Simulation summary

Formula & Symmetry & Theory & Remark & Formation enthalpy [eV/atom] \\
\hline
In4As2NSb & Pm, No. 6 & DFT (PBEsol) & doubtful: it includes the strain energy of another functional's geometry & 0.0 \\